DFT results

Formula; System; Functional; Remark; Result
H interstitial defect in a low-density amorphous InGaZnO4 network (5.53 g cm⁻³); realization no. 6 of the 168-atom cell; HSE06 + transition-state theory with r2SCAN prefactors; "a learned potential made the glass; the activation energy is too high, to judge by measurements"; "activation energy Ea for diffusion of the defect with charge +1 between 100 and 400 °C 1.24 eV; log₁₀(D₀ / cm² s⁻¹) for charge state +1, 100–400 °C -3.1"
oxygen vacancy in amorphous indium–gallium–zinc oxide (In:Ga:Zn atomic ratio 1:1:2); realization no. 8 of the 162-atom cell; HSE06 + transition-state theory with r2SCAN prefactors; "a learned potential made the glass; not checked against measurements; corrected for the glass's own relaxation"; "activation energy Ea for diffusion of the defect with charge +2 between 100 and 400 °C 0.99 eV; log₁₀(D₀ / cm² s⁻¹) for charge state +2, 100–400 °C -2.3"